| Crystal | Symmetry | System | Theory | Result |
|---|---|---|---|---|
| YBS3 | C2/m, #12 | +0.75% biaxial strain in the (001) plane | HSE06 | maximum first-shell bond length around yttrium 3.029 Å; lattice strain Δd/d_0 of the (001) planes -0.727 % |
| LaYMo2N6 | Pm, #6 | -2.4% uniaxial strain along [001] | r²SCAN | maximum first-shell bond length around yttrium 2.446 Å; ⟨ε_⊥⟩ 0.692 % |
| YRhIn2 | Cmcm, #63 | -0.8% biaxial strain in the (100) plane | r²SCAN | maximum first-shell bond length around yttrium 3.439 Å; lattice strain Δd/d_0 of the (100) planes 0.935 % |
| Y2Fe2CSi2 | C2/m | at 6 GPa | r²SCAN | maximum first-shell bond length around yttrium 2.532 Å; change in cell volume -4.063 % |